First-principles data

Compound, Symmetry, Case, Method, Energy to give off N2 [eV per molecule], Mass that the first step gives off as N2 [%]
MgNb2N3, "P63/mcm, No. 193", species: N2, r²SCAN, 5.13, 11.1